Computed values

With PBE, we obtain for BaSrZr2O6 (space group P4/mmm, no. 123) a density of 5.619 g/cm³, a mean distance to the nearest neighbour of 2.275 Å, a lattice constant a of 5.949 Å, a lattice constant c of 4.204 Å and a mean distance from the Zr site to its 6 nearest neighbours of 2.103 Å.

Calculations on Hf2Zr3S10 (space group R-3m, no. 166) with PBE yield a density of 5.188 g/cm³, a mean distance to the nearest neighbour of 2.696 Å, a lattice constant a of 4.413 Å, a lattice constant c of 54.16 Å and a mean distance from the S site to its 4 nearest neighbours of 2.704 Å.

Calculations on Y2MnNiO6 (space group P-6m2, no. 187) with PBEsol yield a density of 5.363 g/cm³, a mean distance to the nearest neighbour of 1.947 Å, a lattice constant a of 3.515 Å, a lattice constant c of 11.21 Å and a mean distance from the Ni site to its 5 nearest neighbours of 1.946 Å.

Calculations on ZnPdAl2 (space group Fm-3m) with PBE yield a density of 6.236 g/cm³, a mean distance to the nearest neighbour of 2.693 Å, a lattice constant a of 6.218 Å and a mean distance from the Zn site to its 8 nearest neighbours of 2.693 Å.

With r²SCAN, we obtain for CaCdAsCl (space group Pmm2, no. 25) (pressurized to 1 GPa) a density of 4.454 g/cm³, a mean distance to the nearest neighbour of 2.649 Å and a mean distance from the Cl site to its 4 nearest neighbours of 2.793 Å.

Calculations on PdNiSi2 (space group Pm, no. 6) with PBEsol yield a density of 6.948 g/cm³, a mean distance to the nearest neighbour of 2.328 Å, a lattice constant a of 7.895 Å, a lattice constant b of 3.393 Å, a lattice constant c of 7.926 Å and a β of the conventional cell of 95.00 °.

Calculations on GaInN2 (space group P3m1) with PBEsol yield a density of 6.575 g/cm³, a mean distance to the nearest neighbour of 2.011 Å, a lattice constant a of 3.356 Å, a lattice constant c of 11.01 Å and a mean distance from the In site to its 4 nearest neighbours of 2.119 Å.

Calculations on H-phase Ti2CS with PBEsol yield a density of 4.788 g/cm³, a mean distance to the nearest neighbour of 2.226 Å, a lattice constant a of 3.169 Å, a lattice constant c of 11.15 Å and a mean distance from the Ti site to its 3 nearest neighbours of 2.141 Å. When it is measured, the density is 4.644 g/cm³ (Ti4C2S2 type, 298 K, theoretical density) and a = 3.2, c = 11.2 Å (hexagonal).

With PBE+D3(BJ), we obtain for ScNbSe4 (space group P-6m2, no. 187) a density of 5.650 g/cm³, a mean distance to the nearest neighbour of 2.648 Å, a lattice constant a of 3.461 Å, a lattice constant c of 12.86 Å and a mean distance from the Sc site to its 6 nearest neighbours of 2.691 Å.

Calculations on Au2TeO3 (space group Pma2, no. 28) with rev-vdW-DF2 yield a density of 9.256 g/cm³, a mean distance to the nearest neighbour of 2.000 Å, a lattice constant a of 9.579 Å, a lattice constant b of 5.989 Å, a lattice constant c of 3.562 Å and a mean distance from the Au site to its 6 nearest neighbours of 2.719 Å.

Calculations on SnZn2O3 (space group P3m1, no. 156) with PBEsol yield a density of 6.025 g/cm³, a mean distance to the nearest neighbour of 2.017 Å, a lattice constant a of 3.275 Å, a lattice constant c of 17.66 Å and a mean distance from the Sn site to its 4 nearest neighbours of 2.321 Å.

Calculations on Ti2Si (space group Fd-3m, no. 227) with PBEsol yield a density of 4.078 g/cm³, a mean distance to the nearest neighbour of 2.476 Å, a lattice constant a of 9.309 Å and a mean distance from the Si site to its 6 nearest neighbours of 2.476 Å.

Calculations on CuCo2Ni (space group Pmm2, no. 25) with PBE yield a density of 8.892 g/cm³, a mean distance to the nearest neighbour of 2.489 Å, a lattice constant a of 2.497 Å, a lattice constant b of 4.142 Å, a lattice constant c of 4.336 Å and a mean distance from the Cu site to its 12 nearest neighbours of 2.514 Å.

Calculations on Ga5P3As2 (space group R3m, no. 160) with PBE yield a density of 4.471 g/cm³, a mean distance to the nearest neighbour of 2.407 Å, a lattice constant a of 3.960 Å, a lattice constant c of 48.52 Å and a mean distance from the Ga site to its 4 nearest neighbours of 2.426 Å.

Calculations on Mo3Zr2N5 (space group R-3m, no. 166) with LDA yield a density of 8.645 g/cm³, a mean distance to the nearest neighbour of 2.161 Å, a lattice constant a of 3.114 Å, a lattice constant c of 37.08 Å and a mean distance from the Mo site to its 6 nearest neighbours of 2.163 Å.

Calculations on B2AlP2As (space group P3m1, no. 156) with PBE yield a density of 3.342 g/cm³, a mean distance to the nearest neighbour of 2.044 Å, a lattice constant a of 3.484 Å, a lattice constant c of 8.768 Å and a mean distance from the B site to its 4 nearest neighbours of 2.080 Å.

With PBEsol, we obtain for BaHfIr6Si4 (space group P6/mmm, no. 191) a density of 13.48 g/cm³, a mean distance to the nearest neighbour of 2.537 Å, a lattice constant a of 5.531 Å, a lattice constant c of 7.357 Å and a mean distance from the Hf site to its 20 nearest neighbours of 3.297 Å.

Calculations on PbSi3C3Sn (space group Cm, no. 8) with PBEsol yield a density of 6.062 g/cm³, a mean distance to the nearest neighbour of 2.008 Å, a lattice constant a of 15.45 Å, a lattice constant b of 3.154 Å, a lattice constant c of 5.309 Å and a β of the conventional cell of 109.1 °.

With PBEsol, we obtain for VTiSi4 (space group F222, no. 22) a density of 4.438 g/cm³, a mean distance to the nearest neighbour of 2.489 Å, a lattice constant a of 4.660 Å, a lattice constant b of 8.055 Å, a lattice constant c of 8.418 Å and a mean distance from the V site to its 10 nearest neighbours of 2.616 Å.

Calculations on RuBiO3 (space group Pm-3m, no. 221) with PBE yield a density of 9.426 g/cm³, a mean distance to the nearest neighbour of 2.155 Å, a lattice constant a of 3.981 Å and a mean distance from the Ru site to its 6 nearest neighbours of 1.990 Å.

Calculations on SrHfO3 (space group R3m, no. 160) with PBEsol yield a density of 7.586 g/cm³, a mean distance to the nearest neighbour of 2.187 Å, a lattice constant a of 5.790 Å, a lattice constant c of 7.104 Å and a mean distance from the Hf site to its 6 nearest neighbours of 2.049 Å. In experiments on SrHfO3 (orthorhombic perovskite, Pnma), the density is 7.6 g/cm³.

Calculations on tetragonal HfO2 with PBE yield a density of 10.30 g/cm³, a mean distance to the nearest neighbour of 2.061 Å, a lattice constant a of 3.594 Å, a lattice constant c of 5.256 Å and a shortest distance from Hf to another atom of 2.061 Å. Experiment gives HfO2 (tetragonal, P42/nmc) a density of 10 g/cm³ (high-temperature form).

With PBE, we obtain for TaC (space group P63/mmc) a density of 12.14 g/cm³, a mean distance to the nearest neighbour of 2.144 Å, a lattice constant a of 3.713 Å, a lattice constant c of 4.422 Å and a mean distance from the Ta site to its 5 nearest neighbours of 2.171 Å. In experiments on TaC (cubic, Fm-3m), the density is 14.5 g/cm³ (293 K).

With PBEsol, we obtain for Mg4ZrSnSi2N8 (space group P1, no. 1) a density of 4.021 g/cm³, a mean distance to the nearest neighbour of 1.868 Å, a lattice constant a of 5.206 Å, a lattice constant b of 5.666 Å, a lattice constant c of 6.655 Å and a mean distance from the Zr site to its 4 nearest neighbours of 2.063 Å.